Simulation summary

C2H6Zn in P21/c (at 4 GPa) was studied in rMGGAC, where its calculated E_g equals 4.56 eV. Pr2Fe2O3Se2 in I4/mmm was studied in DFT (PBEsol), where its calculated E_g equals 0.00 eV. Within DFT-LDA, TiMn2S6 in P-3m1 is found to have a N(E) within ~0.2 eV of E_F of 0.441 states/eV per atom, a DOS spin polarization near E_F of -25.88 %, a largest local magnetic moment (spin contribution) of 2.658 μ_B, a magnetocrystalline anisotropy energy (positive for an easy axis) of -0.023 meV/atom, a magneto-crystalline anisotropy energy (MAE) per volume (positive values favour an easy axis) of -0.212 MJ/m³ and an orbital moment of the most magnetic element of 0.004 μ_B. ordered Ga0.5Al0.5N in Cm (-2.4% biaxial strain in the (001) plane, other dimensions held) was studied in DFT-LDA, where its direction-averaged hole mass m_h (harmonic mean) equals 0.626 m_0. Within DFT (PBEsol), FeIr3 in Pm-3m (+1.5% biaxial strain in the (111) plane) is found to have a mass per unit volume of 19.18 g/cm^3, a mean NN distance of 2.665 angstrom, a shortest center-to-vertex distance in the Fe coordination polyhedron of 2.665 angstrom, a maximum distance from Fe to its first-shell neighbors of 2.705 angstrom and a strain perpendicular to the (111) plane of -0.682 %. Experiment gives unstrained FeIr3 (chengdeite, Pm-3m) a density of 19.3 g/cm³ (X-ray density). Within r²SCAN+D3(BJ), C20H8S2 in P21/c (at 6 GPa) (remark: doubtful) is found to have a direction-averaged hole mass m_h (harmonic mean) of 9.279 m_0. BaAu2GeS2Se2 in P21212 was studied in M06-2X, where its calculated E_g^dir equals 3.731 eV. NaScSn2O6 in R3 was studied in vdW-DF-C09, where its ΔE_f equals -2.27 eV atom⁻¹.